Computed values

amorphous HfO2 with 6.7 F per nm², tetrakis(dimethylamido)hafnium adsorbed, 1.19 nm² cell; rev-vdW-DF2//r²SCAN+rVV10 (remark: not checked against measurements; one patch of a glass that a learned potential made; the slab has a lower form); adsorption energy for molecular (undissociated) adsorption, negative if favorable: -2.30 eV
TiN (100), bare, Co(CO)3(NO) adsorbed on a full inhibitor layer of aniline (bound by aniline → C6H6N* + ½ H2; 4.5 per nm²), less one molecule per cell,, 1.78 nm² cell; r²SCAN+rVV10 (remark: not checked against measurements; it binds more strongly between the inhibitors); adsorption energy for molecular (undissociated) adsorption, negative if favorable: -0.53 eV
amorphous Si₃N₄ with surface densities of 4.3 NH₂ and 4.3 NH per nm², H2O adsorbed on a full inhibitor layer of butyltrihydroxysilane (bound by Si(nBu)(OH)3 + NH2* → SiC4H11O3* + NH3; 3.4 per nm²), 1.16 nm² cell; optB88-vdW//r²SCAN+rVV10 (remark: r2SCAN+rVV10 missed its lab check on layers' densities and losses; one patch of a glass that a learned potential made; the slab has a lower form); adsorption energy for molecular (undissociated) adsorption, negative if favorable: -0.55 eV
α-cristobalite SiO2(101) with 4.9 NH2 per nm², tetrakis(ethylmethylamido)hafnium adsorbed, 1.63 nm² cell; rev-vdW-DF2//r²SCAN+rVV10 (remark: not checked against measurements; the slab has a lower form; the surface is metastable, as it has a lower form); adsorption energy for molecular (undissociated) adsorption, negative if favorable: -0.71 eV
clean Ru(0001), tetrakis(dimethylamido)hafnium adsorbed on a full inhibitor layer of butyltrihydroxysilane (bound by Si(nBu)(OH)3 → SiC4H11O3* + ½ H2; 5.1 per nm²), 1.57 nm² cell; rev-vdW-DF2//r²SCAN+rVV10 (remark: not checked against measurements); adsorption energy for molecular (undissociated) adsorption, negative if favorable: -0.58 eV
clean Cu(100), RuO4 adsorbed, 1.01 nm² cell; r²SCAN+rVV10; adsorption energy for molecular (undissociated) adsorption, negative if favorable: -3.67 eV
bare Mo(110), triisobutylaluminium adsorbed on a full inhibitor layer of (dimethylamino)trimethylsilane (bound by SiMe3(NMe2) → SiC5H14N* + ½ H2; 2.0 per nm²), less one molecule per cell,, 1.54 nm² cell; rev-vdW-DF2//r²SCAN+rVV10 (remark: not checked against measurements); adsorption energy for molecular (undissociated) adsorption, negative if favorable: -1.90 eV
hydroxylated m-ZrO₂(1̄11) with 4.5 bridging OH/nm², tetrakis(dimethylamido)zirconium adsorbed on a full inhibitor layer of aniline (bound by aniline + OH* → C6H6N* + H2O; 2.3 per nm²), less one molecule per cell,, 1.33 nm² cell; ωB97M-V//r²SCAN+rVV10 (remark: not checked against measurements); adsorption energy for molecular (undissociated) adsorption, negative if favorable: -2.46 eV
bare W(110), H2 adsorbed on a full inhibitor layer of 1,3-dimethylimidazol-2-ylidene (bound by IMe → C5H7N2* + ½ H2; 3.4 per nm²), 1.48 nm² cell; rev-vdW-DF2//r²SCAN+rVV10 (remark: r2SCAN+rVV10 missed its lab check on layers' densities and losses); adsorption energy for molecular (undissociated) adsorption, negative if favorable: -0.05 eV
wurtzite CoO(0001) with 5.7 bridging OH per nm² (a model of cobalt's native oxide), tricarbonyl(trimethylenemethane)ruthenium adsorbed on a full inhibitor layer of ethanol (bound by EtOH + OH* → C2H5O* + H2O; 5.7 per nm²), less one molecule per cell,, 1.40 nm² cell; optB88-vdW//r²SCAN+rVV10 (remark: not checked against measurements; this method nearly closes the oxide's gap); adsorption energy for molecular (undissociated) adsorption, negative if favorable: -0.49 eV
NiAl (110), bare, MoO2Cl2 adsorbed on a full inhibitor layer of butanethiol (bound by BuSH → C4H9S* + ½ H2; 6.5 per nm²), 0.92 nm² cell; optB88-vdW//r²SCAN+rVV10 (remark: not checked against measurements); adsorption energy for molecular (undissociated) adsorption, negative if favorable: -0.69 eV
amorphous WO3 with 4.1 OH per nm² (a model of tungsten's native oxide), carrying the product of MoF6 → MoF5* + F*, H2 adsorbed, 1.46 nm² cell; ωB97M-V//r²SCAN+rVV10 (remark: not checked against measurements; one patch of a glass that a learned potential made; the precursor's own reaction is doubtful); adsorption energy for molecular (undissociated) adsorption, negative if favorable: -0.15 eV